(10-10)-oriented Co5Pd surface (No. 164), 4.4 Å thick layer by DFT (LDA) -> work function 4.79 eV
trititanium aluminide (Ti3Al) (No. 223), Cd_Al, sublattice concentration 1/8 by DFT-r2SCAN -> density of states within about 0.4 eV of the Fermi level 1.335 states/eV per atom
Y2Fe3Si (P63/mmc), (10-10) surface, 8.8 Å film by DFT-HSE06 (remark: doubtful) -> work function 2.81 eV
CrPd3Au2 (No. 10) by vdW-DF2 -> density of states within about 0.4 eV of the Fermi level 0.841 states/eV per atom, largest spin moment on one atom 3.142 μB
(100)-oriented RbLiBr2 surface (No. 71), 8.5 Å thick layer by HISS -> calculated band gap 5.57 eV
cubic barium disilicide, Sr_Ba, sublattice concentration 1/16 by DFT-PBEsol -> substitution energy 0.07 eV
Y2Ni4AuAs3 (P-4m2), neutral Y-on-Ni antisite (site 1 of 3), 30-atom cell, from the pure elements by DFT (LDA) (remark: doubtful: it includes the strain energy of another functional's geometry) -> formation energy 0.49 eV
Ti2TeSe6 (No. 12) by SevenNet-0+D3(BJ) (machine-learned potential) -> bulk modulus 33 GPa